Computed values

With r2SCAN+rVV10, we obtain for C$_{33}$H$_{34}$BLiN$_2$O$_6$ in P1 an electron band mass of 29.00 m₀.
Calculations on SrCo(SeO4)2 in R-3 with r2SCAN+U yield an electron band mass of 0.51 m₀.